Simulation summary

When an Ir dopant on a Zn site in orthorhombic ZnMgO2 in Pmc21 (atomically ordered alloy) is calculated with r2SCAN (remark: the spin is unsure), the local magnetic moment on the Ir atom in charge state 0, within its PAW sphere is 2.10 μ_B.